Simulation summary

At the transition-state theory on optB88-vdW//r²SCAN+rVV10 level, the reaction [C4H4N]* + Ru(EtCp)2 → EtCp* + [C4H4N]Ru(EtCp)* (Ru(EtCp)2 = bis(ethylcyclopentadienyl)ruthenium) at a full inhibitor layer of pyrrole (bound by pyrrole → C4H4N* + ½ H2; 3.9 per nm²) on clean TiN(100) surface (1.78 nm² cell, gas at 10 Pa) (remark: not checked against measurements; from a constrained structure, not a true saddle; the constraint may raise the top; with estimated vibrations) shows an Arrhenius parameter E<sub>a</sub> for the rate constant from the adsorbed state at 250 °C of 2.34 eV, a log10[k(250 °C)/s⁻¹] for the adsorbed precursor state reacting of -9.0, a common logarithm of the rate coefficient for the reverse process (per second) at 250 °C of 8.6 and a log10 of the gross forward rate per site in s⁻¹ at 250 °C, not corrected for the reverse reaction of -16.8.